First-principles data

[r2SCAN+rVV10] Tl₄TeO₃ (P1̄): volume = 21.9 Å³/atom
[r2SCAN+rVV10] Ag₂AuSbTe₃ (Cc): volume = 28.0 Å³/atom